Q: What does HSEsol give for Si substituting for As (site 3 of 3) in Ca2TiNi3As4 (space group C222) (1 in 12) (remark: doubtful: the average over energy may be far from the value at the Fermi level itself, and can even change the other way)?
A: The near-Fermi-level density of states (DOS, window half-width ≈ 0.4 eV) is 0.289 states/eV per atom.

Q: What does LDA give for Al_Mg in güggenite (MgCu2O3) (substituted fraction x = 1/8)?
A: The near-Fermi-level density of states (DOS, window half-width ≈ 0.4 eV) is 0.409 states/eV per atom.

Q: What does TM give for TaVW4Mo2 (space group P-4m2)?
A: The near-Fermi-level density of states (DOS, window half-width ≈ 0.4 eV) is 0.455 states/eV per atom.

Q: What does PBEsol give for rhombohedral Co3Cu2 (space group R-3m)?
A: The wavenumber of the lowest-lying optical phonon at the Brillouin zone centre (negative if imaginary) is 78.77 cm-1.

Task: estimate the r2SCAN result for a (11-20)-oriented surface of hexagonal Ti4SnBiN2 (space group P-6m2) (thickness t = 6.4 Å).
Answer: avg. NN distance r_NN 2.231 angstrom, slab thickness d between the centres of the outermost atoms 5.907 angstrom and separation of the closest pair of atoms 1.966 angstrom

Q: What does HISS give for Al_Si (site 1 of 2) in orthorhombic CaLaAgSi3 (space group Fmmm) (substituted fraction x = 1/12)?
A: The near-Fermi-level density of states (DOS, window half-width ≈ 0.4 eV) is 0.290 states/eV per atom.

Q: What does WC give for Si_In (site 1 of 2) in InSb-IV (space group Cmcm) (substituted fraction x = 1/12) (remark: doubtful: it includes the strain energy of another functional's geometry)?
A: The ΔE_sub is 0.92 eV.

Task: estimate the PBEsol result for a neutral Ga vacancy (site 2 of 3) in Ga3As2Sb (space group P-4m2) (24-atom cell, from the pure elements).
Answer: defect formation energy 2.25 eV

Task: estimate the GAM result for Pd_Cu in tetragonal MgTiCu4In2 (space group P4/mmm) (substituted fraction x = 1/16).
Answer: near-Fermi-level density of states (DOS, window half-width ≈ 0.4 eV) 0.372 states/eV per atom

Q: What does HSE06 give for cubic CaIn5O8 (space group F-43m)?
A: The near-Fermi-level density of states (DOS, window half-width ≈ 0.4 eV) is 0.094 states/eV per atom.

Experiment gives undoped CdO (Fm-3m) an optical gap of 2.1 eV (mostly optical data, may exceed electronic gap).
Task: estimate the HSE06 result for v_O[0] (site 1 of 2) in hexagonal CdO (space group P6_3mc) (supercell size: 32 atoms).
Answer: calculated largest energy gap near the Fermi level 1.062 eV and calculated energy of the lowest unoccupied state relative to the highest occupied state 1.062 eV

Task: estimate the r2SCAN result for a (311)-oriented surface of purple plague (AuAl2) (thickness t = 12.7 Å).
Answer: avg. NN distance r_NN 2.570 angstrom, slab thickness d between the centres of the outermost atoms 11.52 angstrom and separation of the closest pair of atoms 2.538 angstrom

Q: What does r2SCAN+D3(BJ) give for hexagonal ordered InSe0.5S0.5 (space group P6_3mc)?
A: The unit cell dimension a is 3.949 angstrom and the unit-cell edge length c is 33.16 angstrom.

Experimentally, Cs2O (R-3m) has an electron affinity of 0.6 eV.
Task: estimate the PBEsol result for a (11-20)-oriented surface of anti-CdCl2-type Cs2O (space group R-3m) (thickness t = 8.3 Å).
Answer: electron affinity (EA) 1.29 eV

Task: estimate the LDA result for v_Y[0] (next to 3 As and 3 S) in triclinic Y6As2PS3 (space group P-1) (pure-element reservoirs, 36-atom supercell) (remark: doubtful: it includes the strain energy of another functional's geometry).
Answer: defect formation energy 3.36 eV

Q: What does HSE06 give for the (100) surface of SrLaAgSe3 (space group P21/m) (7.6 Å film)?
A: The calculated smallest valence-to-conduction band gap at the same k-point is 2.016 eV.

Q: What does HSE06 give for a (001)-oriented surface of triclinic FrSnTe3 (space group P-1) (thickness t = 7.1 Å)?
A: The IP is 3.85 eV.

Q: What does HSE12 give for a (100)-oriented surface of monoclinic ordered RbCl0.8I0.2 (space group C2/m) (thickness t = 13.7 Å)?
A: The calculated electronic band gap is 4.36 eV.

Task: estimate the rVV10 result for a neutral Sn vacancy (next to 6 S) in HfSn3S6Se2 (space group Pm) (24-atom cell).
Answer: calculated largest energy gap near the Fermi level 0.397 eV and calculated energy of the lowest unoccupied state relative to the highest occupied state 0.397 eV

Q: What does HSE06+D3 give for an atomically thin sheet of rhombohedral ordered In0.5Ga0.5S0.5Te0.5 (space group R3m) (number of layers: 1)?
A: The CBM effective mass is 0.20 m_0.

Q: What does r2SCAN+D4 give for v_As[0] (site 3 of 3) in rhombohedral In6PAs5 (space group R3) (pure-element reservoirs, 48-atom supercell) (remark: doubtful: it includes the strain energy of another functional's geometry)?
A: The defect formation energy is 3.10 eV.

Q: What does HSE12 give for Zr_Hf in tetragonal MgHfBi (space group I4/mmm) (substituted fraction x = 1/10)?
A: The near-Fermi-level density of states (DOS, window half-width ≈ 0.4 eV) is 0.333 states/eV per atom.

Task: estimate the r2SCAN result for Gd_La in rhombohedral LaGaO3 (substituted fraction x = 1/8).
Answer: total spin moment per cell 7 Bohr magnetons and max. atomic spin moment m_s 6.942 Bohr magnetons

Task: estimate the HSE06 result for a film, in (001) orientation, of Y5GeTe4 (≈9 Å thick, Y → La substitution at the outermost Y sites).
Answer: work function Φ 2.64 eV

Task: estimate the HSE12s result for Au_Pd[0] in rhombohedral Ca4Pd2Au (space group R-3m) (supercell size: 28 atoms).
Answer: near-Fermi-level density of states (DOS, window half-width ≈ 0.4 eV) 0.424 states/eV per atom

Task: estimate the r2SCAN+D3(BJ) result for trigonal NbSn4S8Se2 (space group P-3m1).
Answer: unit cell dimension a 3.641 angstrom and unit-cell edge length c 29.92 angstrom

Q: What does HSE06 give for a (100)-oriented surface of monoclinic Tc2P3 (space group C2/m) (thickness t = 20.4 Å)?
A: The work function Φ is 5.26 eV.

Q: What does r2SCAN give for the (100) surface of Cs2TeCl4Br2 (space group I4/mmm) (3.8 Å film)?
A: The electron affinity (EA) is 3.51 eV.

Q: What does HSE06 give for Ir_Rh in cubic ScHfRhCo (space group F-43m) (substituted fraction x = 1/8)?
A: The near-Fermi-level density of states (DOS, window half-width ≈ 0.4 eV) is 0.310 states/eV per atom, the DOS spin polarization near E_F is 59.78 %, the total spin moment per cell is 8.439 Bohr magnetons and the max. atomic spin moment m_s is 1.716 Bohr magnetons.

Task: estimate the LDA result for monoclinic TiSn2TaSe5S3 (space group Pm).
Answer: near-Fermi-level density of states (DOS, window half-width ≈ 0.4 eV) 0.295 states/eV per atom

Q: What does r2SCAN+SOC give for Va_V[0] (site 1 of 5) in orthorhombic V12Al3Sn (space group Pmmm) (supercell size: 32 atoms)?
A: The near-Fermi-level density of states (DOS, window half-width ≈ 0.4 eV) is 1.161 states/eV per atom.

Q: What does r2SCAN+SOC give for a (10-11)-oriented surface of trigonal CaZn2Bi2 (space group P-3m1) (thickness t = 3.5 Å)?
A: The IP is 3.94 eV.